First-principles data

[r2SCAN meta-GGA] α-GaN, F_N–Sc_Ga, charge state 0 (remark: such values missed their lab check, which had only other elements): Ga 2p binding energy shift relative to defect-free bulk in the initial-state approximation (single atom 3.7 Å from the defect centre) = 0.00 eV
[TASK] carbon substituting for oxygen near the interface of amorphous HfO₂ on amorphous InGa₃Zn₂O₈, d_int = 1.9 Å (in a-InGa₃Zn₂O₈, from interface #1) (remark: one site in one model; the glass itself may hold the carrier; includes a wider rearrangement of the stack; the same calculation in HSE06 missed its lab check): +4/+2 CTL referenced to the VBM of amorphous InGa₃Zn₂O₈ = 2.57 eV, +2/-2 CTL referenced to the VBM of amorphous InGa₃Zn₂O₈ = 2.56 eV
[RPBE ΔSCF on r2SCAN+rVV10 geometries] clean Cu(111) surface, C atom (in CH3; bonded to 3 H, and to 3 Cu of the surface; one of 2 alike) of the adsorbed product of the step AlMe* → Al* + Me* (earlier: AlMe3 monomer dissociates at its bond to Me, then the fragment gives Me to the face), 1.14 nm⁻² coverage (remark: not checked against measurements; the product may have lower forms): ΔBE(C 1s) vs. C bonded to 3 H and Al in AlMe3(g) (adsorbate-free surface work function added) = -1.11 eV
[rev-vdW-DF2] α-cristobalite SiO₂(101) surface with 4.9 single silanol groups per nm², band of the Hf-O stretch of OH bonded to Hf (mixed with the bend of OH bonded to Hf; the higher in wavenumber of 2 such; one mode per cell) at the reacting site before the step Hf-O-H* + ZrCl4 → Hf-O-ZrCl3* + HCl (earlier: HfCl4 binds at O-H and loses Cl as HCl, then H2O replaces the grafted group's Cl with OH, releasing HCl (three times)), cell area 1.6 nm² (remark: such values missed their lab check in r2SCAN+rVV10; less sure, as it couples to atoms that were held): harm. freq. = 609 cm-1
[r2SCAN+rVV10//rev-vdW-DF2] decomposition of CoCl₂* to CoCl* + Cl* over Al/Co-terminated CoAl(110) in the presence of coadsorbed CH₃ (6.6 nm⁻²), surface cell area 0.91 nm² (remark: the same calculation in rev-vdW-DF2 missed its lab check on clean surfaces' barriers; the energy of spin polarization is rev-vdW-DF2's; the slab's lower magnetic state isn't used; may be off by tenths of an eV, from the treatment of spin): reverse activation barrier from the separately adsorbed products = 1.05 eV
[DD-PBE0 on HSE06 geometries] 4H-SiC, P_C–Oᵢ, 4H polytype, charge 0, spin 1/2, on the quasi-cubic site of C, about C1 symmetry, nucleus: Si with 1 O at 1.62 Å and 3 C at 1.85 to 1.89 Å, with the most spin (remark: this charge is never the stable one; probably depends on the cell's size; sensitive to the k-mesh; the isotropic part lacks core polarization): isotropic hyperfine constant a(²⁹Si) = -102 MHz, A_dip(²⁹Si) (A∥ = A_iso + 2A_dip) = -14.4 MHz
[r2SCAN ΔSCF on r2SCAN+rVV10 geometries] pristine β-Si₃N₄(101̄0), N atom (in C6H17HfN3; bonded to 2 C and Hf, and to Si of the surface) of reacted Hf(NMe2)4 (split into C6H17HfN3 (on N and Si), H (on N) and C2H6N (on Si)), 0.76 nm⁻² coverage (remark: its lab check passed, but had no case like this; other products may be lower): N 1s BE (vs. E_vac of the adsorbate-free surface, one-point calibration to experiment) = 405.78 eV, N 1s binding energy shift relative to the substrate peak = 2.26 eV, N 1s CLS in the initial-state approximation, relative to the substrate peak = 2.05 eV, final-state term of ΔE_B(N 1s) relative to the substrate peak = 0.21 eV
[harmonic transition-state theory on optB88-vdW//rev-vdW-DF2] reaction Ru(C6H6)(chd)* → Ru(cyclo[CH2CHCHCHCHCH])(C6H6)* + H* on Al-terminated RuAl(100) precovered with 1.2 chd per nm², 1.61 nm² cell, chd: 1,3-cyclohexadiene (remark: the same calculation in rev-vdW-DF2 missed its lab check on clean surfaces' barriers; may be too fast, as any rise to the separated fragments isn't counted): log10 of the forward rate constant in s⁻¹ at 200 °C = 0.1, log10 of the forward rate constant in s⁻¹ at 300 °C = 2.2, log10 of the forward rate constant in s⁻¹ at 400 °C = 3.7, log10(reaction probability per collision from the gas) at 300 °C, site blocking by the layer ignored = -7.2